[PBEsol on HSE06 geometries] baddeleyite-type HfO2, complex formed by Sc on the Hf site and Sc on the Hf site, charge -1, spin 1/2, about C1 symmetry, nucleus: Sc with 7 O at 2.06 to 2.26 Å, part of the defect, 2.14 Å from the atom with the most spin (remark: transition-metal guests' couplings missed their lab check; this charge is never the stable one): ⁴⁵Sc isotropic hfc constant = -9.94 MHz, anisotropic hyperfine constant b of ⁴⁵Sc (A∥ = a + 2b) = 0.28 MHz
[PBEsol on HSE06 geometries] MgO (Fm-3m), F on O's site next to Sc on Mg's site, charge +1, spin 1/2, about C2v symmetry, nucleus: Sc with 5 O at 2.12 to 2.20 Å and 1 F at 2.26 Å, part of the defect and with the most spin (remark: transition-metal guests' couplings missed their lab check; the orbital term is left out, and may be large): ⁴⁵Sc isotropic hfc constant = -32.2 MHz, anisotropic hyperfine constant b of ⁴⁵Sc (A∥ = a + 2b) = -28.0 MHz